r²SCAN ΔSCF on r²SCAN+rVV10 geometries run on clean TiN(100) surface, surface Ti atom (bonded to 5 N, and to C of the adsorbate; 0.1 Å above the adsorbate-free surface's top heavy atom) beside intact adsorbed W(CO)6, surface concentration Γ = 0.86 nm⁻² (remark: its lab check passed, but had no case like this) finished: core-level Ti 2p3/2 binding-energy shift (relative to the substrate's own line) = -0.03 eV, initial-state part of the Ti 2p3/2 shift (relative to the substrate's own line) = -0.05 eV, final-state (screening) part of the Ti 2p3/2 shift (relative to the substrate's own line) = 0.02 eV